## rock-salt CaSe (Fm-3m)
BLYP results
V/N: 27.5 Å³ per atom